Ti₅Ta₂FeCo₂ (P4/mbm) by r2SCAN => Ti 3d projected DOS at the Fermi level (states/eV per Ti atom) 0.76, Ta 5d projected DOS at the Fermi level (states/eV per Ta atom) 1.26, Fe 3d projected DOS at the Fermi level (states/eV per Fe atom) 0.57, Co 3d projected DOS at the Fermi level (states/eV per Co atom) 0.44